{"formula": "monoclinic HfO2", "sg": "P21/c", "case": "Ti on Hf's site next to interstitial N, charge -1, on the O site with 3 Hf at 2.04 to 2.14 Å, atom: O with 1 N at 1.46 Å, 1 Ti at 1.95 Å and 2 Hf at 2.17 to 2.72 Å, part of the defect", "xc": "HSE06 ΔSCF on r2SCAN geometries", "remark": "such values missed their lab check", "core-level O 1s binding-energy shift (relative to the mean over O's sites in the perfect crystal) [eV]": 0.92}
{"formula": "diamond cubic Si", "sg": "No. 227", "case": "complex formed by substitutional bismuth and substitutional selenium (Bi_{Si}–Se_{Si}), charge 0, spin 1/2, about C3v symmetry, nucleus: Se with 3 Si at 2.42 to 2.44 Å and 1 Bi at 3.16 Å, part of the defect, 2.42 Å from the atom with the most spin", "xc": "DD-PBE0 on HSE06 geometries", "remark": "probably depends on the cell's size; the isotropic part lacks core polarization", "isotropic ⁷⁷Se hyperfine coupling a [MHz]": 758, "axial ⁷⁷Se hyperfine coupling b (A∥ = a + 2b) [MHz]": 18.5}
{"formula": "elementary step H2* → 2H* on Ru(0001) in the presence of 5.9 CO* per nm²", "case": "1.02 nm² cell", "xc": "rev-vdW-DF2", "H-H distance in the transition state (breaking bond) [Å]": 1.20, "magnitude of the transition state's imaginary frequency (rigid slab) [cm-1]": 789, "net Bader charge on the adsorbate in the transition state [e]": -0.11}
{"formula": "bare Ir(111) surface", "case": "gain peak (mostly the scissor of NH2 bonded to two Ir) in the infrared difference spectrum (after less before, reacting groups only, field normal to the surface, 20 cm-1 line width) of the step N2H4 → NH2* + NH2* (N2H4 dissociates at its N-N bond), 1.0 nm² cell", "xc": "r2SCAN+rVV10", "remark": "not checked against measurements; the product may have lower forms", "infrared intensity gained (per cell, as that of one line of the same height) [km/mol]": 59}
{"formula": "transition state of the gas-phase ligand exchange SiH2Cl2 + Si(CH3)3(N(CH3)2) → SiHCl2N(CH3)2 + SiH(CH3)3", "case": "singlet path", "xc": "ωB97X-D3(BJ)", "Si-H distance (breaking bond) [Å]": 1.71, "Si-H Mayer bond order (breaking bond)": 0.40, "Si-N distance (breaking bond) [Å]": 2.10, "Si-N Mayer bond order (breaking bond)": 0.51, "Si-N distance (forming bond) [Å]": 1.81, "Si-N Mayer bond order (forming bond)": 0.85}
{"formula": "amorphous In-Ga-Zn-O (In:Ga:Zn = 2:1:2)", "case": "O atom (bonded to 1 In, 1 Ga and 1 Zn; 3.28 Å from the defect) at an O vacancy (charge 0; the missing O was bonded to 2 In, 1 Ga and 1 Zn; nearest metals Zn at 1.5 Å, Ga at 1.6 Å, In at 2.7 Å, In at 2.7 Å and Zn at 3.2 Å)", "xc": "HSE06 on r2SCAN geometries", "remark": "such values missed their lab check; a learned potential made the glass; the sign means little, as η is near 1", "quadrupole coupling C_Q of ¹⁷O [MHz]": -4.43}
{"formula": "Ga2O3 (amorphous)", "case": "Ga atom (bonded to 4 O; 3.66 Å from the defect) at an O vacancy (charge +2; the missing O was bonded to 2 Ga; nearest metals Ga at 2.5 Å, Ga at 2.9 Å, Ga at 3.2 Å, Ga at 3.4 Å and Ga at 3.6 Å)", "xc": "DFT (r2SCAN)", "remark": "not checked against measurements; a learned potential made the glass; includes a lasting rearrangement of the glass; without the cell's charged background, about 0.2 eV higher per unit of positive charge; with the core hole its sign may differ", "initial-state Ga 1s binding-energy shift (relative to its element's mean in the defect-free film) [eV]": 0.16, "initial-state Ga 1s binding-energy shift (relative to the same atom without the defect) [eV]": 0.17}
{"formula": "(110) surface of tungsten with a 2×1 superstructure of oxygen in threefold hollows at half-monolayer coverage", "case": "F atom (in F5Mo; bonded to Mo; F-Mo 1.85 Å; one of 2 alike) of reacted MoF6 (split into F5Mo (on O and W) and F (on W)), coverage 0.88 per nm²", "xc": "RPBE ΔSCF on r2SCAN+rVV10 geometries", "remark": "not checked against measurements; other products may be lower", "core-level F 1s binding-energy shift (relative to F bonded to Mo in gaseous MoF6, after adding the adsorbate-free surface's work function) [eV]": -4.25}
{"formula": "bare rutile GeO2(110)", "case": "etch step *OH + *OH → *O + H2O(g) (H2O forming from OH and a neighbouring OH; once the site has reacted with 2 HCl), 1.07 nm² cell", "xc": "HSE06-D3(BJ)//r2SCAN+rVV10", "remark": "not checked against measurements; sensitive to the slab's thickness; the initial surface may have a lower form", "activation barrier [eV]": 2.25, "reverse barrier (from the adsorbed products) [eV]": 0.79}
{"formula": "individual Cl atom on the (111) surface of Rh", "xc": "DFT (PBEsol)", "distance to the nearest Rh atom (at its lowest site) [Å]": 2.39, "height above the clean surface's outermost atom (at its lowest site) [Å]": 1.82, "Bader charge (at its lowest site) [e]": -0.35, "magnitude of its Hirshfeld spin moment (at its lowest site) [μB]": 0.00, "energy in the hcp hollow less that in the fcc hollow [eV]": 0.094}
{"formula": "PtAl2", "sg": "Fm-3m", "case": "fluorite-type structure, under a constant hydrostatic tension of 2 GPa, in tension along [111], other stresses relaxed, stress and strain counted from the hydrostatic state", "xc": "DFT (r2SCAN)", "remark": "not checked against measurements; in r2SCAN an instability sets in before the peak", "ideal tensile strength (first peak of the true stress) [GPa]": 16.8, "engineering tensile strain at the peak stress [%]": 27.5}
{"formula": "(0001) face of hexagonal-phase La2O3 after hydroxylation, with OH at an areal density of 10.0 nm⁻²", "case": "F atom (in F5W; bonded to W, and to 2 La of the surface) of the adsorbed product of the step O-H* + WF6 → O-WF5* + HF, coverage 0.83 per nm²", "xc": "r2SCAN+rVV10", "remark": "one of several forms of this termination; the surface is metastable, as it has a lower form; the product may have lower forms", "bond length F-W [Å]": 2.13, "shortest bond length F-La (to the surface) [Å]": 2.42, "longest bond length F-La (to the surface) [Å]": 2.85, "height above the adsorbate-free surface's top heavy atom [Å]": 0.0}
{"formula": "C", "sg": "Fd-3m", "case": "Mg on C's site next to O on C's site, charge +1, spin 3/2, about Cs symmetry, nucleus: C with 3 C at 1.50 to 1.51 Å and 1 Mg at 2.04 Å, 4.27 Å from the atom with the most spin", "xc": "r2SCAN on HSE06 geometries", "remark": "the ground state is unsure; in a test radical the isotropic part was over 25% off the all-electron value", "isotropic ¹³C hyperfine coupling a [MHz]": 39.0, "axial ¹³C hyperfine coupling b (A∥ = a + 2b) [MHz]": 13.8}
{"formula": "bare Pt(111)", "case": "ordered monolayer of the alkyne C10H18 (R-C≡CH → RCC* + ½ H2, R = octyl), 3.75 molecules per nm², 1 per cell", "xc": "rev-vdW-DF2", "remark": "this kind of calculation missed its lab check; such tilts were far too large", "tilt of the tails from the surface normal [degrees]": 49}
{"formula": "amorphous phase of TiSi2O6", "case": "one triplet O2 molecule, at one cell's bottleneck, in a ring of 3 Ti, 4 Si and 7 O atoms, centred 1.98 Å from the nearest atom of the undisturbed glass, closest contact O to O 2.39 Å, at the transition state", "xc": "r2SCAN+rVV10", "remark": "a learned potential made the glass; the search can miss sites where the gas takes an electron or reacts", "Bader charge of the molecule [e]": -0.02, "share of the free molecule's spin that stays on it": 0.98, "bond length in the molecule [Å]": 1.224, "largest displacement of an atom of the glass [Å]": 0.42, "strain energy of the glass [eV]": 0.32}
{"formula": "amorphous In-Ga-Zn oxide (In:Ga:Zn = 2:3:1)", "case": "O atom (bonded to 2 In and 2 Zn; 3.61 Å from the defect) at interstitial H (charge -1; as a hydroxyl; nearest metals Ga at 2.3 Å, Ga at 2.4 Å, In at 2.7 Å, In at 2.8 Å and In at 3.0 Å)", "xc": "DFT (r2SCAN)", "remark": "such values missed their lab check; a learned potential made the glass; metals trap two of the electrons, and in HSE06 such forms are almost never as stable as charge +1; includes a lasting rearrangement of the glass", "quadrupole coupling C_Q of ¹⁷O [MHz]": -2.48, "field-gradient asymmetry η": 0.81}
{"formula": "SiO2(101) (α-cristobalite) with a surface Cl density of 4.9 nm⁻²", "case": "one impact of a neutral 25 eV Ar atom, incident along the normal, on a line that passes 1.52 Å from Cl 1.5 Å above the top and 1.48 Å from Si 0.5 Å below the top, slab at 0 K, depths below the host's highest atom, negative above it", "xc": "r2SCAN molecular dynamics", "remark": "one trajectory, not a mean", "kinetic energy of the projectile (at 1.2 fs) [eV]": 25.01, "kinetic energy of the projectile (at 7.1 fs) [eV]": 24.91, "kinetic energy of the projectile (at 13 fs) [eV]": 24.19, "kinetic energy of the projectile (at 19 fs) [eV]": 21.24, "kinetic energy of the projectile (at 25.3 fs) [eV]": 16.11, "kinetic energy of the projectile (at 26.7 fs) [eV]": 15.32}
{"formula": "Ge(110), with one H on each top Ge atom", "case": "etch step (*Ge)(*GeH)2Ge(OH) + H2O(g) → (*GeH)2Ge(OH)2 + *GeH (H2O breaking the Ge-Ge back bond), 1.36 nm² cell", "xc": "r2SCAN+rVV10", "remark": "the saddle covers only part of the step", "change in the cell's outward dipole (at the transition state, from the surface before the step) [e Å]": 0.22, "Hirshfeld charge of the reacting O atom (at the transition state) [e]": -0.19, "Hirshfeld charge of the reacting H atom (at the transition state) [e]": 0.03}
{"formula": "O interstitial in 3:1:1 (In:Ga:Zn) amorphous In-Ga-Zn oxide", "case": "mean over sites", "xc": "DD-PBE0", "remark": "a learned potential made the glass; not checked against measurements; it may sooner change its charge at most sites; a lower hop is often missed", "lowest single-hop barrier (charge -2, the spare oxide ion moves on) [eV]": 0.91, "lowest single-hop barrier (charge 0, the O-O bond passes to another pair of O) [eV]": 1.45}
{"formula": "SiC", "sg": "F-43m", "case": "in compression along [100], other stresses relaxed", "xc": "DFT (r2SCAN)", "transverse strain (perpendicular to the load and to [010], at 0.8% compressive strain) [%]": 0.2, "transverse strain (perpendicular to the load and to [010], at 2% compressive strain) [%]": 0.5, "transverse strain (perpendicular to the load and to [010], at 4% compressive strain) [%]": 1.1, "transverse strain (perpendicular to the load and to [010], at 6% compressive strain) [%]": 1.7, "transverse strain (perpendicular to the load and to [010], at 8% compressive strain) [%]": 2.4, "transverse strain (perpendicular to the load and to [010], at 10% compressive strain) [%]": 3.1}
{"formula": "Ru2Si", "sg": "No. 62", "case": "free-standing wire, 0.79 nm across and running along [010],, 15 atoms per repeat, as Ru10Si5, 300 K, current along the wire", "xc": "PBEsol on rescaled r2SCAN geometries", "remark": "not checked against measurements; functionals differ widely on its moments", "ballistic conductance [G₀]": 3.70, "ballistic conductance per cross-sectional area [×10¹⁵ S/m²]": 0.593, "ratio to the bulk's ballistic conductance per area": 0.790, "ratio to the bulk's conductivity (at the same constant relaxation time)": 0.499, "share of the ballistic conductance in the majority spin channel [%]": 51}
{"formula": "CO2 adsorbate on a clean bixbyite Y2O3(111) slab", "case": "coverage 0.52 per nm², intact", "xc": "r2SCAN+rVV10", "deformation energy of the surface [eV]": 0.90, "deformation energy of the adsorbate [eV]": 2.56, "interaction energy of the deformed adsorbate and surface [eV]": -5.17, "nonlocal dispersion term of the adsorption energy [eV]": -0.18, "zero-point energy change on adsorption [eV]": 0.06, "highest harmonic wavenumber of the adsorbate [cm-1]": 1632}
{"formula": "MgF2(110)", "case": "ligand transfer F* + SiHCl(CH3)2 → H* + SiFCl(CH3)2, which hands H to a top Mg atom (originally bonded to 5 F), 1.58 nm² cell", "xc": "ωB97M-V//r2SCAN+rVV10", "remark": "r2SCAN+rVV10 missed its lab check on barriers; a lower path may exist; the barrier may be largely the molecule's release from another site", "activation barrier (from the adsorbed state) [eV]": 1.57, "transition-state energy (relative to the separated reactants) [eV]": 0.58, "reverse barrier (from an intermediate) [eV]": 0.05}
{"formula": "SiCl3I(ads) → SiCl2I(ads) + Cl(ads) on CoSi2(110) with mixed Co/Si termination", "xc": "RPBE//rev-vdW-DF2", "remark": "a lower path, on which other bonds change too, may exist", "energy of the transition state relative to the gas-phase reactant [eV]": 1.26}